Simulation summary

Formula; Symmetry; Case; Theory; Remark; Result
argutite (GeO2); -; chromium replacing germanium, net spin 2 μB at charge 0 and 3 μB at charge -1; HSE06 hybrid DFT; such values missed their lab check; "reorganization energy in charge state 0, from the optimized geometry of charge state -1 0.86 eV; Huang–Rhys factor S for relaxation in charge state 0 from the geometry of charge state -1 11; effective phonon energy ħΩ in charge state 0, along the 0/-1 configuration coordinate 77 meV; reorganization energy in charge state -1, from the optimized geometry of charge state 0 0.88 eV; Huang–Rhys factor S for relaxation in charge state -1 from the geometry of charge state 0 11; effective phonon energy ħΩ in charge state -1, along the 0/-1 configuration coordinate 77 meV"
unmodified molybdenum (110); -; ordered monolayer of the phosphonic acid C11H25O3P (R-PO(OH)2 → RPO3H* + ½ H2, R = undecyl), 3.58 molecules per nm², 1 per cell; r²SCAN+rVV10 on rev-vdW-DF2 geometries; "this kind of calculation missed its lab check; such changes were mostly too negative"; work-function modification Δϕ due to the coating -1.74 eV
gaseous SbCl2(SMe); -; name: dichloro(methanethiolato)antimony; binary-encounter-Bethe (BEB) theory on G0W0 levels//ωB97X-D3(BJ); not checked against measurements; position of the maximum in the electron ionisation cross-section 64 eV
bare (111) face of Cu; -; one impact of a neutral 25 eV Kr atom, incident along the normal, on a line that passes 0.71 Å from Cu at the top and 1.90 Å from Cu at the top, slab at 0 K, at the moment of the greatest force on the projectile; r²SCAN+rVV10 on r²SCAN geometries; "not checked against measurements; one trajectory, not a mean"; potential energy change ΔE_pot from the resting slab and far-off projectile 10.84 eV
MoP; P-6m2; tin diffusion by exchange with a vacancy, on P's site, paired with a vacancy of P, rich limits set by the pure elements or spontaneous vacancies, ignoring other compounds; PBEsol on r²SCAN geometries; "the same calculation in r2SCAN missed its lab check; diffusion in real samples may be far faster"; "Ea for diffusion, equilibrium cv, Mo-rich 3.77 eV; Ea for diffusion, equilibrium cv, P-rich 5.30 eV"
ZrC; Fm-3m; cobalt replacing carbon, rich limits set by the pure elements or spontaneous vacancies, ignoring other compounds; RPBE on r²SCAN geometries; not checked against measurements; "Co impurity formation energy in the Zr-rich limit, referenced to bulk Co 3.45 eV; Co impurity formation energy in the C-rich limit, referenced to bulk Co 4.32 eV"
exchange reaction RuCl4(g) + Al(C2H5)3(g) → Ru(C2H5)Cl3(g) + Al(C2H5)2Cl(g); -; -; transition-state theory with Eckart tunneling on r²SCAN-D4//ωB97X-D3(BJ) (ωB97X-V for some structures); "not checked against measurements; a ground state's spin is unsure; part of the path wasn't followed, so the barrier may be higher; overstated, as the saddle lies below the reactants"; "log10 of the high-pressure-limit rate constant (cm³ molecule⁻¹ s⁻¹) at 100 °C -10.6; log10 of the high-pressure-limit rate constant (cm³ molecule⁻¹ s⁻¹) at 200 °C -11.5; log10 of the high-pressure-limit rate constant (cm³ molecule⁻¹ s⁻¹) at 300 °C -12.1; log10 of the high-pressure-limit rate constant (cm³ molecule⁻¹ s⁻¹) at 400 °C -12.5"
two H trapped at one O vacancy in amorphous In–Ga–Zn–O with an In:Ga:Zn cation ratio of 1:1:2; -; mean over sites; HSE06 (relaxed in HSE06) + transition-state theory with r²SCAN prefactors; "a learned potential made the glass; not checked against measurements; in r2SCAN it would probably ionise first at some sites"; "decimal logarithm of the per-second rate of the lowest-barrier step from two metal-bonded H to H2 at 100 °C, charge 0 -2.1; decimal logarithm of the per-second rate of the lowest-barrier step from two metal-bonded H to H2 at 250 °C, charge 0 2.4"
alpha-quartz SiO2; P3221; C on O's site next to a vacancy of O, net spin 1 μB at charge -1 and 0 μB at charge -2; HISS; such values missed their lab check; "reorganization energy in charge state -1, from the optimized geometry of charge state -2 1.62 eV; Huang–Rhys factor S for relaxation in charge state -1 from the geometry of charge state -2 30; effective phonon energy ħΩ in charge state -1, along the -1/-2 configuration coordinate 46 meV; reorganization energy in charge state -2, from the optimized geometry of charge state -1 1.61 eV; Huang–Rhys factor S for relaxation in charge state -2 from the geometry of charge state -1 29; effective phonon energy ħΩ in charge state -2, along the -1/-2 configuration coordinate 48 meV"
amorphous In-Ga-Zn oxide (In:Ga:Zn = 4:1:1); -; "Zn atom (bonded to 5 O; 2.89 Å from the defect) at interstitial H (charge -1; as a hydroxyl; nearest metals Zn at 2.3 Å, In at 2.6 Å, In at 2.6 Å, Zn at 2.9 Å and In at 3.0 Å)"; HSE06 on r²SCAN geometries; "such values missed their lab check; a learned potential made the glass; it may ionize in a larger cell; metals trap two of the electrons, and in HSE06 such forms are almost never as stable as charge +1"; nuclear quadrupole coupling constant C_Q of ⁶⁷Zn 12.3 MHz
gas-phase reaction Ru(acac)2(CO) + cyclo[NHSiH2NHSiH2] → RuH(cyclo[NSiH2NHSiH2])(acac)2(CO); -; "second reactant: a molecular model of a silazane ring of two Si; surface modeled: silicon nitride; acac: acetylacetonate"; r²SCAN-D4//ωB97X-D3(BJ); "not checked against measurements; the pair has a much lower bound form, so the molecule may stay on the site instead; the product's new H bridges the metal and a ligand's carbon; a structure keeps a stray imaginary mode; a species has a lower, rearranged form; the path may end in a higher isomer of the product"; enthalpy change of the reaction at 298 K 49.7 kJ mol⁻¹
tetragonal PbZr0.5Ti0.5O3(001) thin film (space group P4mm) with gold (001) top and bottom electrodes shorted together; -; 16 cation planes thick, ending in (Zr,Ti)O2 below and PbO above, ordered alloy, fcc Au strained to fit the film, abrupt single-domain model, polarized away from the top interface; PBEsol on r²SCAN+rVV10 geometries; "not checked against measurements; sensitive to the k-mesh"; out-of-plane electric field in the film (negative when opposite to the polarization) -4.9 MV/cm